First-principles data

formula; space group; system; functional; remark; formation energy E_f [eV]
potassium niobium oxide (KNbO3); Pm; neutral interstitial Li atom (Li_i), 30-atom cell, from the pure elements; PBE; doubtful: it includes the strain energy of another functional's geometry; -0.34
Ca-Mg-Bi compound CaMg2Bi2; P-3m1; neutral interstitial H atom (H_i), 30-atom cell, from the pure elements; vdW-DF-cx; doubtful: it includes the strain energy of another functional's geometry; 1.08
Ta3NbC3Si; Immm; neutral vacancy on the Ta sublattice (V_Ta) (next to 5 C and 1 Si), 32-atom cell, from the pure elements; PBE; -; 1.00
lead tin oxide (PbSn3O8); Cmmm; neutral vacancy on the Sn sublattice (V_Sn) (site 1 of 2), 24-atom cell, from the pure elements; PBEsol; -; 12.29
titanium sulfide (TiS2); -; neutral vacancy on the Ti sublattice (V_Ti) in a sheet, 48-atom cell, Ti-rich; PBEsol; -; 7.60
GeSi5N8; Pm; neutral native Si interstitial (Si_i), 28-atom cell, from the pure elements; optB88-vdW; doubtful: it includes the strain energy of another functional's geometry; 2.66
Al2AsBi; P3m1; neutral As antisite on the Al site (As_Al) (next to 1 As and 3 Bi), 36-atom cell, from the pure elements; MACE-MPA-0 (machine-learned potential); -; 0.88
Sr-Ag-Sn compound SrAg2Sn2; I4/mmm; neutral Sr antisite on the Sn site (Sr_Sn), 25-atom cell, from the pure elements; LDA; -; 0.92
W3MoSe5Te3; P3m1; neutral Se vacancy (site 2 of 5), 36-atom cell, from the pure elements; MACE-MPA-0 (machine-learned potential); doubtful: it includes the strain energy of another functional's geometry; 2.57
sodium tungsten oxide (Na2WO4); Fd-3m; neutral vacancy on the W sublattice (V_W), 56-atom cell, from the pure elements; r2SCAN; doubtful: it includes the strain energy of another functional's geometry; 17.99
Li4ZnCd3As4; P-43m; neutral As vacancy, 24-atom cell, from the pure elements; PBE; -; 2.25
potassium iron selenide (KFeSe2); C2; neutral vacancy on the Fe sublattice (V_Fe), 32-atom cell, from the pure elements; PBEsol; -; 2.15
scandium gallium oxide (ScGa3O6); Cm; neutral vacancy on the O sublattice (V_O) (next to 2 Ga and 1 Sc), 30-atom cell, from the pure elements; SevenNet-l3i5+D3(BJ) (machine-learned potential); -; 5.18
lithium tantalum niobium oxide (Li2TaNbO6); R3; neutral vacancy on the Nb sublattice (V_Nb), 40-atom cell, from the pure elements; r2SCAN; doubtful: it includes the strain energy of another functional's geometry; 17.24
SiGe; Cm; neutral vacancy on the Ge sublattice (V_Ge) (site 1 of 5), 30-atom cell, Ge-rich; MACE-MPA-0 (machine-learned potential); -; 2.16
Al2PAs; R3m; neutral vacancy on the P sublattice (V_P), under -1% of biaxial strain in the (0001) plane ({111} on the underlying cubic axes), 28-atom cell, from the pure elements; PBEsol; -; 4.20